Simulation summary

SrMg3Cu2 [P6/mmm]
functional: r2SCAN meta-GGA
volume: 22.1 Å³ per atom